Calculated properties

gaseous Ge(OH)(OiPr), name: hydroxo(isopropoxo)germanium by binary-encounter-Bethe (BEB) theory on G0W0 levels//ωB97X-D3(BJ) (remark: not checked against measurements) -> electron-impact TICS at 70 eV 15.6 Å², electron-impact TICS at 100 eV 15.4 Å², electron-impact TICS at 200 eV 12.3 Å², electron-impact TICS at 500 eV 7.31 Å², electron-impact TICS at 1000 eV 4.45 Å²
gaseous YI3, name: yttrium triiodide by binary-encounter-Bethe (BEB) theory on G0W0 levels//ωB97X-D3(BJ) (remark: not checked against measurements) -> electron-impact TICS at 70 eV 20.7 Å², electron-impact TICS at 100 eV 18.8 Å², electron-impact TICS at 200 eV 13.6 Å², electron-impact TICS at 500 eV 7.45 Å², electron-impact TICS at 1000 eV 4.39 Å²
gaseous 1,4-C6H4F2, name: 1,4-difluorobenzene by binary-encounter-Bethe (BEB) theory on G0W0 levels//ωB97X-D3(BJ) (remark: not checked against measurements) -> electron-impact TICS at 70 eV 14.3 Å², electron-impact TICS at 100 eV 14.4 Å², electron-impact TICS at 200 eV 12.0 Å², electron-impact TICS at 500 eV 7.36 Å², electron-impact TICS at 1000 eV 4.55 Å²
gaseous SnMe3(OCH2CF3), name: trimethyl(2,2,2-trifluoroethoxo)tin by binary-encounter-Bethe (BEB) theory on G0W0 levels//ωB97X-D3(BJ) (remark: not checked against measurements) -> electron-impact TICS at 70 eV 21.8 Å², electron-impact TICS at 100 eV 21.9 Å², electron-impact TICS at 200 eV 18.2 Å², electron-impact TICS at 500 eV 11.1 Å², electron-impact TICS at 1000 eV 6.81 Å²